DFT results

| Formula | Symmetry | Case | Method | Remark | Result |
|---|---|---|---|---|---|
| ZnIn2SnP4 | I-42m | - | HSEsol | - | magnetic moment per atom 0.0 μB per atom |
| MgCu2Ge2 | I4/mmm | (105) slab | r2SCAN | - | work function φ 4.3 eV |
| Cu2GaAlSe4 | P2221 | neutral Se monovacancy, selenium-rich environment | r2SCAN | - | formation enthalpy 2.9 eV |
| Ba4O3(OH)2 | P-3m1 | - | r2SCAN | - | density 5.17 g/cc; energy relative to the most stable decomposition products 34 meV/atom; cohesive energy 4.81 eV atom⁻¹ |
| CdGaAsS | R3m | - | r2SCAN+rVV10 | - | average electron effective mass 0.09 m_e |
| Cu2Al2TeS3 | C2 | interstitial P | the study of a defect (r2SCAN, against HSE06's band edges) | - | defect formation energy E_f (EF at midgap, most favorable chemical potentials) 2.66 eV; energy to form the interstitial from its elemental reservoir at a mid-gap Fermi level 2.50 eV |
| Ti3Pb | P63/mmc | - | r2SCAN | - | ΔEf -0.1 eV atom⁻¹ |
| WCr2 | Fd-3m | (331) slab, NM calculation | r2SCAN | - | work function φ 4.3 eV |
| BaPbP | P4/nmm | - | HSE06 | - | calculated band gap Eg 0.0 eV |
| Na4WO5 | P-1 | - | r2SCAN+rVV10 | - | density 5.05 g/cc; energy relative to the most stable decomposition products -143 meV/atom; cohesive energy 4.92 eV atom⁻¹ |
| Zr32IrTe31 | Cm | - | r2SCAN | the magnetic order is undecided | magnetic moment per atom 0.0 μB per atom |
| LiMgRhGa | F-43m | - | r2SCAN | - | G 44 GPa; E 115 GPa |
| 2H-silver indium oxide | - | - | r2SCAN+rVV10 | - | ΔEf -1.3 eV atom⁻¹ |
| Zn5Al2S8 | I-4m2 | - | an optimally tuned hybrid with spin-orbit coupling | - | calculated band gap Eg 4.3 eV |
| Ca2Rh3Sb | R-3m | temperature: 1600 | PET-MAD | - | thermal expansion anisotropy (α_max − α_min along the cell axes) from 300 K to 1600 K in MD with a universal potential 5.5 ppm/°C |
| Li4MgSi | P6/mmm | - | r2SCAN | - | calculated band gap Eg 0.0 eV |